Computed values

When rhombohedral CaMgSc₂Zn₄ in R3̄m, no. 166 is calculated with hybrid DFT (HSE06), the density of states within about 0.4 eV of the Fermi level is 0.420 states/eV per atom. When tetragonal AgBF₅ in P4/n, no. 85 is calculated with r2SCAN-L, the density of states within about 0.4 eV of the Fermi level is 0.147 states/eV per atom. We ran mBEEF on W3VS6Se2 in Imm2 and found that its density of states within about 0.4 eV of the Fermi level is 0.302 states/eV per atom. We ran SG4 on a Nb_{Ti} center in cubic Co₇Ge₆Ti₄ in Im3̄m, no. 229 (1 in 8) and found that its density of states within about 0.4 eV of the Fermi level is 0.813 states/eV per atom. When monoclinic CGeSi₂ in Cm, no. 8 is calculated with DFT (r2SCAN), the density of states within about 0.4 eV of the Fermi level is 0.146 states/eV per atom. We ran WC on LaTi2Zn9 in C2/m and found that its density of states within about 0.4 eV of the Fermi level is 0.544 states/eV per atom, its spin polarisation near the Fermi level is -9.06 % and its largest spin moment on one atom is 1.146 μB. We ran DFT (LDA) on a neutral v_{Ti} center in hexagonal Ge₃Hf₃Ti₂ in P6₃/mcm, no. 193 (32-atom cell) and found that its density of states within about 0.4 eV of the Fermi level is 0.617 states/eV per atom. We ran DFT (PBEsol) on cubic Pd₁₂W in Im3̄, no. 204 and found that its density of states within about 0.4 eV of the Fermi level is 1.136 states/eV per atom.